Within vdW-DF-cx, RuPbS4 (Cmmm) is found to have a volume of 22 A^3/atom.